ordered Nb0.5Ta0.5C (space group #123) | r2SCAN | density 11.04 g/cm³ | mean distance to the nearest neighbour 2.237 Å | lattice constant a 3.164 Å | lattice constant c 4.476 Å | mean distance from the Nb site to its 6 nearest neighbours 2.237 Å
Pd2GeIn (space group #21) | PBEsol | density 9.799 g/cm³ | mean distance to the nearest neighbour 2.605 Å | lattice constant a 2.987 Å | lattice constant b 8.576 Å | lattice constant c 5.295 Å | mean distance from the In site to its 4 nearest neighbours 2.678 Å
LaAgO2 (space group #166) | PBEsol | density 6.120 g/cm³ | mean distance to the nearest neighbour 2.115 Å | lattice constant a 3.796 Å | lattice constant c 18.19 Å | mean distance from the La site to its 6 nearest neighbours 2.415 Å
SrSnO2 (space group #160) | PBE | density 5.115 g/cm³ | mean distance to the nearest neighbour 2.227 Å | lattice constant a 4.068 Å | lattice constant c 16.19 Å | mean distance from the Sr site to its 4 nearest neighbours 2.500 Å
Sn2SiN4 (space group #227) | r2SCAN | density 6.700 g/cm³ | mean distance to the nearest neighbour 1.923 Å | lattice constant a 8.607 Å | mean distance from the Sn site to its 6 nearest neighbours 2.176 Å
MoRu2 (space group #227) | PBE | density 11.00 g/cm³ | mean distance to the nearest neighbour 2.660 Å | lattice constant a 7.115 Å | mean distance from the Mo site to its 16 nearest neighbours 2.982 Å
Hf3SnO8 (space group #123) | PBE | density 9.731 g/cm³ | mean distance to the nearest neighbour 2.211 Å | lattice constant a 3.614 Å | lattice constant c 10.22 Å | mean distance from the Sn site to its 8 nearest neighbours 2.220 Å
WGeTi (space group #12) | r2SCAN | density 10.39 g/cm³ | mean distance to the nearest neighbour 2.556 Å | lattice constant a 11.83 Å | lattice constant b 3.388 Å | lattice constant c 5.396 Å | β of the conventional cell 115.8 °
WAlCrN3 (space group #155) | PBEsol | density 9.455 g/cm³ | mean distance to the nearest neighbour 2.053 Å | lattice constant a 4.803 Å | lattice constant c 16.08 Å | mean distance from the Al site to its 6 nearest neighbours 2.074 Å
InAlGa2As2Bi2 (space group #6) | PBEsol | density 6.213 g/cm³ | mean distance to the nearest neighbour 2.556 Å | lattice constant a 7.054 Å | lattice constant b 4.311 Å | lattice constant c 7.461 Å | β of the conventional cell 90.13 °
CoPt3GeSi3 (space group Pm) | PBE | density 11.28 g/cm³ | mean distance to the nearest neighbour 2.403 Å | lattice constant a 5.508 Å | lattice constant b 3.562 Å | lattice constant c 6.011 Å | β of the conventional cell 90.69 °
InGaSe2Te (space group #160) | r²SCAN+D3(BJ) | density 6.149 g/cm³ | mean distance to the nearest neighbour 2.703 Å | lattice constant a 3.943 Å | lattice constant c 28.29 Å | mean distance from the In site to its 6 nearest neighbours 2.785 Å